The reaction O-H* + Ru(C6H6)(chd) → O-Ru(C6H6)(chd·H)* (Ru(C6H6)(chd) = (benzene)(1,3-cyclohexadiene)ruthenium) at a full inhibitor layer of bis(dimethylamino)dimethylsilane (bound by SiMe2(NMe2)2 + H* → SiC4H12N* + C2H7N; 2.1 per nm²) on amorphous SiO2 surface with an OH density of 4.1 nm⁻² (1.45 nm² supercell, gas pressure 10 Pa) was studied in transition-state theory on ωB97M-V//r²SCAN+rVV10 (remark: not checked against measurements; one patch of a glass that a learned potential made; the slab has a lower form; with estimated vibrations), where its Ea(from adsorbed state, 250 °C) in the Arrhenius rate law equals 2.18 eV, its log10 of the first-order rate constant for reaction of the adsorbed species, in s⁻¹, at 250 °C equals -8.5, its decadic logarithm of the reverse reaction rate constant, k in s⁻¹, at 250 °C equals 5.7 and its base-10 logarithm of the per-site forward rate in s⁻¹ at 250 °C, assuming no reverse reaction equals -14.3. Within HSE06 on r²SCAN geometries, an O atom (bonded to 1 In, 1 Ga and 2 Zn at 1.82 to 2.43 Å) in glassy InGaZnO4 (pristine structure from quench run 3) (remark: such values missed their lab check; a learned potential made the glass) is found to have a ¹⁷O NMR quadrupolar coupling parameter C_Q of 4.17 MHz. An interstitial titanium atom (Ti_i) in m-HfO2 (charge -1, spin 1/2, about C1 symmetry, nucleus: O with 4 Hf at 2.12 to 2.24 Å, 4.53 Å from the atom with the most spin) was studied in HSE06, where its ¹⁷O isotropic hyperfine coupling constant equals -5.09 MHz, its anisotropic part b of the ¹⁷O hyperfine interaction (A∥ = a_iso + 2b) equals -1.56 MHz, its spin density integrated over the atom's Voronoi cell equals 0.012 electrons, its spin-up minus spin-down s occupation in the atom's PAW sphere equals 0.001 electrons and its net p-electron spin within the atom's projector augmented-wave sphere equals 0.004 electrons. Within r²SCAN+rVV10//rev-vdW-DF2, BH-covered Ru(10-11) (periodic surface cell of 0.93 square nanometres) is found to have an E_f per adsorbate at 17.3 nm⁻² (average, referenced to BH3(g) and H2(g)) of -2.04 eV, an E_f per adsorbate at 22.7 nm⁻² (average, referenced to BH3(g) and H2(g)) of -1.74 eV and an E_f per adsorbate at 23.8 nm⁻² (average, referenced to BH3(g) and H2(g)) of -1.68 eV.